Calculated properties

Within r²SCAN, the complex formed by Li at an interstitial site and a C atom occupying an O lattice site in monoclinic hafnium oxide (ground-state configuration in each charge state) (remark: not checked against measurements) is found to have a defect relaxation volume for q = 0 of 7.8 Å³.

Within HSE06, Ru at an interstitial site in 4H-silicon carbide (ground-state configuration in each charge state) (remark: not checked against measurements) is found to have a relaxation volume at charge +2, Fermi level at the top of the valence band of 10.9 Å³, a relaxation volume ΔV_rel of the +2 charge state, Fermi energy at the conduction band edge of 11.6 Å³, a sensitivity of the defect formation energy to biaxial tensile strain in the (001) plane, charge state +2, electron chemical potential at the VBM of -408 meV/% and a strain sensitivity of the charged-state formation energy at the VBM, q = +2, uniaxial tensile stress along [100], signed per unit tensile strain of -161 meV/%.

Al on C's site next to As on C's site in C [Fd-3m] (in its lowest form at each charge) was studied in DD-r²SCAN (remark: the pair may not be bound), where its relaxation volume at charge +1, Fermi level at the top of the valence band equals 18.6 Å³, its relaxation volume ΔV_rel of the +1 charge state, Fermi energy at the conduction band edge equals 19.5 Å³, its sensitivity of the defect formation energy to biaxial tensile strain in the (001) plane, charge state +1, electron chemical potential at the VBM equals -972 meV/%, its minimum ∂E_form/∂ε over orientations, uniaxial tension along [110] with lateral relaxation, charge state +1, Fermi level at E_v equals -602 meV/% and its strain coefficient of the formation energy (tension positive) for uniaxial loading along [110] with free lateral relaxation, most positive over orientations, charge +1, Fermi level at E_V equals -360 meV/%.

Within r²SCAN, the complex formed by a F atom occupying an O lattice site and a B atom occupying a Mg lattice site in rock-salt magnesium oxide (ground-state configuration in each charge state) (remark: not checked against measurements) is found to have a relaxation volume at charge +2, Fermi level at the top of the valence band of 5.4 Å³, a relaxation volume ΔV_rel of the +2 charge state, Fermi energy at the conduction band edge of 25.0 Å³, a lower bound over defect orientations of the formation energy change per unit tensile biaxial strain in the (001) plane, charge +2, Fermi level at VBM of -103 meV/%, a biaxial strain coefficient of the defect formation energy ((001) plane, tensile positive), highest value over all orientations, charge state +2, Fermi energy at the valence-band edge of -65 meV/%, a minimum ∂E_form/∂ε over orientations, uniaxial tension along [110] with lateral relaxation, charge state +2, Fermi level at E_v of -70 meV/% and a strain coefficient of the formation energy (tension positive) for uniaxial loading along [110] with free lateral relaxation, most positive over orientations, charge +2, Fermi level at E_V of -9 meV/%.

A vacancy of B next to a vacancy of N in BN [F-43m] (in its lowest form at each charge) was studied in DD-r²SCAN (remark: not checked against measurements), where its relaxation volume at charge -1, Fermi level at the top of the valence band equals -1.0 Å³, its relaxation volume ΔV_rel of the -1 charge state, Fermi energy at the conduction band edge equals -1.6 Å³, its lower bound over defect orientations of the formation energy change per unit tensile biaxial strain in the (001) plane, charge -1, Fermi level at VBM equals 2 meV/%, its biaxial strain coefficient of the defect formation energy ((001) plane, tensile positive), highest value over all orientations, charge state -1, Fermi energy at the valence-band edge equals 56 meV/%, its minimum ∂E_form/∂ε over orientations, uniaxial tension along [110] with lateral relaxation, charge state -1, Fermi level at E_v equals -9 meV/% and its strain coefficient of the formation energy (tension positive) for uniaxial loading along [110] with free lateral relaxation, most positive over orientations, charge -1, Fermi level at E_V equals 65 meV/%.

A Mn atom occupying a Cu lattice site in CuAl2 (copper dialuminide) [I4/mcm, No. 140] was studied in r²SCAN (remark: it's magnetic in only some functionals), where its relaxation volume in a 192-site supercell equals 2.9 Å³, its minimum interatomic distance between the defect atom and Cu equals 2.42 Å, its Bader charge on the Mn point-defect atom equals -1.84 e and its m_loc(Mn defect), sign relative to the total moment of the cell equals 2.72 μ_B.

Within DD-r²SCAN, the complex formed by Mn at an interstitial site and substitutional Ga in diamond cubic silicon [Fd-3m, No. 227] (ground-state configuration in each charge state) is found to have a defect relaxation volume for q = 0 of 8.5 Å³, a (dE_f/dε_∥)_min over orientations, (001) biaxial strain, tension positive, q = 0 of -74 meV/%, a largest (most positive or least negative) strain derivative of the formation energy among defect orientations, (001) biaxial tension, q = 0 of -62 meV/%, a minimum ∂E_form/∂ε over orientations, uniaxial tension along [110] with lateral relaxation, charge state 0 of -35 meV/% and a strain sensitivity of the defect formation energy under [110] uniaxial tensile stress, signed maximum over orientations (q = 0) of -24 meV/%.

Within DD-r²SCAN, the complex formed by H at an interstitial site and H at an interstitial site in ZB indium phosphide (ground-state configuration in each charge state) (remark: the pair may not be bound) is found to have a relaxation volume at charge +2, Fermi level at the top of the valence band of 28.6 Å³, a relaxation volume ΔV_rel of the +2 charge state, Fermi energy at the conduction band edge of 56.7 Å³, a lower bound over defect orientations of the formation energy change per unit tensile biaxial strain in the (001) plane, charge +2, Fermi level at VBM of -129 meV/%, a biaxial strain coefficient of the defect formation energy ((001) plane, tensile positive), highest value over all orientations, charge state +2, Fermi energy at the valence-band edge of -94 meV/%, a minimum ∂E_form/∂ε over orientations, uniaxial tension along [110] with lateral relaxation, charge state +2, Fermi level at E_v of -84 meV/% and a strain coefficient of the formation energy (tension positive) for uniaxial loading along [110] with free lateral relaxation, most positive over orientations, charge +2, Fermi level at E_V of -38 meV/%.